Simulation summary

## GaBiTe2 (R-3m, No. 166)
DFT (PBEsol) results
arithmetic mean of the Voigt and Reuss shear moduli: 29.52 GPa
Hill Young's modulus E_H: 70.97 GPa
elastic constant C11: 76.89 GPa
elastic constant C12: 13.30 GPa
elastic constant C13: 28.80 GPa
elastic constant C33: 61.81 GPa

## Pb3P4 (P-43m)
PET-OMat-S (machine-learned potential) results
arithmetic mean of the Voigt and Reuss shear moduli: 19.34 GPa
Hill Young's modulus E_H: 47.95 GPa
elastic constant C11: 54.35 GPa
elastic constant C12: 18.81 GPa
elastic constant C44: 20.47 GPa
VRH Poisson's ratio: 0.239

## Mg3Hg4S5Se2 (R3m, No. 160)
MACE-MPA-0 (machine-learned potential) results
arithmetic mean of the Voigt and Reuss shear moduli: 16.36 GPa
Hill Young's modulus E_H: 44.07 GPa
elastic constant C11: 71.71 GPa
elastic constant C12: 40.77 GPa
elastic constant C13: 31.51 GPa
elastic constant C33: 80.40 GPa

## ordered Sn0.7Si0.3 (R3m, No. 160)
PET-OMAD-S (machine-learned potential) results
arithmetic mean of the Voigt and Reuss shear moduli: 19.93 GPa
Hill Young's modulus E_H: 52.62 GPa
elastic constant C11: 79.37 GPa
elastic constant C12: 34.49 GPa
elastic constant C13: 30.76 GPa
elastic constant C33: 88.66 GPa

## TaNiCu2 (P4mm, No. 99)
MACE-MPA-0 (machine-learned potential) results
remark: doubtful: it relaxed to a cell whose proportions differ from the given one's by over 8%
arithmetic mean of the Voigt and Reuss shear moduli: 43.13 GPa
Hill Young's modulus E_H: 117.7 GPa
elastic constant C11: 190.0 GPa
elastic constant C12: 102.0 GPa
elastic constant C13: 139.4 GPa
elastic constant C33: 168.5 GPa

## Sr2SbBr (I41/amd)
PET-OMAD-S (machine-learned potential) results
arithmetic mean of the Voigt and Reuss shear moduli: 19.28 GPa
Hill Young's modulus E_H: 46.94 GPa
elastic constant C11: 80.33 GPa
elastic constant C12: 9.50 GPa
elastic constant C13: 7.39 GPa
elastic constant C33: 47.44 GPa

## CsRbSr2Bi2 (P4mm)
PET-MAD-S 1.6 (machine-learned potential) results
arithmetic mean of the Voigt and Reuss shear moduli: 8.42 GPa
Hill Young's modulus E_H: 20.90 GPa
elastic constant C11: 31.61 GPa
elastic constant C12: 1.20 GPa
elastic constant C13: 8.14 GPa
elastic constant C33: 22.62 GPa

## Cu2ZnIn2Se3S2 (Cm, No. 8)
DFT (PBEsol) results
arithmetic mean of the Voigt and Reuss shear moduli: 25.28 GPa
Hill Young's modulus E_H: 67.46 GPa
Γ-point frequency of the computational cell's topmost phonon branch: 327.0 cm^-1
excess enthalpy over a mechanical mixture of Cm Cu2ZnIn2S5 and Cm Cu2ZnIn2Se5: 1.335 meV atom⁻¹
VRH Poisson's ratio: 0.334
polycrystalline longitudinal sound velocity: 4.345 km s⁻¹

## CaAgP (P63/mmc, No. 194)
PET-OMAD-S (machine-learned potential) results
arithmetic mean of the Voigt and Reuss shear moduli: 36.28 GPa
Hill Young's modulus E_H: 91.96 GPa
VRH Poisson's ratio: 0.267
polycrystalline longitudinal sound velocity: 4.818 km s⁻¹
transverse elastic wave velocity in the polycrystal: 2.715 km s⁻¹
θ_D from elastic constants: 330.6 K

## ordered In0.5Ga0.5Al2NAs2 (Cm, No. 8)
PET-OMat-S (machine-learned potential) results
arithmetic mean of the Voigt and Reuss shear moduli: 36.24 GPa
Hill Young's modulus E_H: 93.69 GPa
Γ-point frequency of the computational cell's topmost phonon branch: 666.0 cm^-1
excess enthalpy over a mechanical mixture of P3m1 InAl2NAs2 and P3m1 GaAl2NAs2: -4.547 meV atom⁻¹
VRH Poisson's ratio: 0.293
theoretical Vickers hardness (H_v, empirical model): 5.472 GPa

## SrCuZn2In (Imm2, No. 44)
MACE-MPA-0 (machine-learned potential) results
arithmetic mean of the Voigt and Reuss shear moduli: 21.65 GPa
Hill Young's modulus E_H: 56.35 GPa
VRH Poisson's ratio: 0.301
polycrystalline longitudinal sound velocity: 3.556 km s⁻¹
transverse elastic wave velocity in the polycrystal: 1.897 km s⁻¹
θ_D from elastic constants: 225.5 K

## PtRhAl2 (I4/mmm, No. 139)
PET-OMat-S (machine-learned potential) results
arithmetic mean of the Voigt and Reuss shear moduli: 78.99 GPa
Hill Young's modulus E_H: 207.9 GPa
elastic constant C11: 275.7 GPa
elastic constant C12: 133.0 GPa
elastic constant C13: 158.1 GPa
elastic constant C33: 244.5 GPa